r2SCAN molecular dynamics run on WS2, recoiling S atom, 2H polytype, bonded to 3 W, 150-atom cell at 0 K, at r2SCAN+rVV10's lattice, kicked along [0.7 0.3 -1 0.48], 31° from pointing at a bonded neighbour, on a line that passes 0.8 Å from the S atom 4.4 Å ahead finished: maximum displacement of the primary knock-on atom after a recoil of 29.7 eV = 2.96 Å, maximum displacement of the primary knock-on atom after a recoil of 35.7 eV = 2.51 Å, maximum displacement of the primary knock-on atom after a recoil of 42.8 eV = 2.85 Å, maximum displacement of the primary knock-on atom after a recoil of 51.4 eV = 5.84 Å, maximum displacement of the primary knock-on atom after a recoil of 56.3 eV = 7.05 Å, maximum displacement of the primary knock-on atom after a recoil of 61.6 eV = 6.92 Å
r2SCAN+rVV10 run on individual Mo adatom on Ag(111) at +1.5% (tensile) in-plane biaxial strain (remark: this method missed its lab check on metal adatoms) finished: adatom binding energy relative to the free atom (negative = bound) = -1.957 eV
transition-state theory with Eckart tunneling on ωB97M-V//ωB97X-D3(BJ) run on homogeneous gas-phase protolytic reaction between NiCl2 and PH3 producing Ni(PH2)Cl and HCl (remark: this method missed its lab check on rates) finished: log10 of the per-collision reaction probability at 100 °C in the high-pressure limit = -14.4, log10 of the per-collision reaction probability at 200 °C in the high-pressure limit = -11.9, log10 of the per-collision reaction probability at 300 °C in the high-pressure limit = -10.3, log10 of the per-collision reaction probability at 400 °C in the high-pressure limit = -9.1
HSE06 ΔSCF on r2SCAN+rVV10 geometries run on pristine monoclinic HfO2(001), Cl atom (bonded to 2 Hf of the surface; Cl-surface Hf 2.54 to 2.76 Å) of reacted Si2Cl6 (split into Cl4Si2 (on O) and 2 × Cl (on Hf)), areal coverage of 0.95 per square nanometer (remark: not checked against measurements; the surface is metastable, as it has a lower form; other products may be lower) finished: Cl 2p3/2 binding energy minus that of Cl bonded to Si in gaseous Si2Cl6 = -2.87 eV